Computed values

compound & symmetry & system & theory & remark & magnetic moment per atom [μB/atom] \\
\hline
Ba$_{2}$HoSbO$_{6}$ & Fm$\bar{3}$m & under biaxial strain of -3% in the (001) plane & PBE0-1/3 & not the ground state & 0.40 \\